DFT results

HSE06 ΔSCF on r2SCAN geometries gives an As substitutional on Al in 2H-aluminum nitride (charge 0, atom: Al with 5 N at 1.93 to 2.06 Å, 4.7 Å from the defect) (remark: such values missed their lab check, which had only other elements) an Al 2p BE shift vs. pristine crystal of -0.30 eV.